* rearranged form of amorphous SiO2 with F, one impact of a neutral 5 eV Cl atom, incident along the normal, aimed at a point 0.1 Å from the highest Si atom, on a line that passes 0.89 Å from F 0.8 Å above the top and 0.10 Å from Si 0.4 Å below the top, slab at 0 K, depths below the host's highest atom, negative above it: r2SCAN molecular dynamics (remark: one trajectory, not a mean; a learned potential made the glass) depth of the projectile at t = 1.3 fs -3.98 Å, depth of the projectile at t = 13.3 fs -3.35 Å, depth of the projectile at t = 25.4 fs -2.72 Å, depth of the projectile at t = 35.2 fs -2.28 Å, depth of the projectile at t = 42.4 fs -2.05 Å, depth of the projectile at t = 70.4 fs -1.54 Å
* Hf(OMe)4 adsorbed on bare Co(0001), 0.68 intact molecules per nm²: r2SCAN+rVV10 (remark: this method missed its lab check; counts from the monomer, though the vapour can be largely dimers) electronic adsorption energy ΔE_ads, exothermic negative -2.13 eV